Calculated properties

* Nb2W2Mo (Fmm2, orthorhombic): AM05 N(E) within ~0.2 eV of E_F 0.546 states/eV per atom
* double perovskite Sr2FeReO6 (I4/m, tetragonal), (100) surface, film 11.0 angstroms in thickness: BLYP (remark: doubtful: it includes the strain energy of another functional's geometry) surface energy 0.91 J/m²
* NbSe2Cl2 (P-1, triclinic), two-dimensional (2D) nanosheet, 2-layer: HSE12 calculated band-gap energy 2.39 eV
* Zr2ZnIn (P4/mmm), neutral In interstitial, 32-atom cell: r2SCAN (remark: doubtful: a label or description may not fit the structure that was computed) N(E) within ~0.4 eV of E_F 0.706 states/eV per atom